| Crystal | Symmetry | Functional | Volume [Å³ per atom] |
|---|---|---|---|
| LaAu3Si2 | C2/m | r2SCAN meta-GGA | 20 |
| Li5Fe3Sn2O10 | No. 2 | r2SCAN+U | 10 |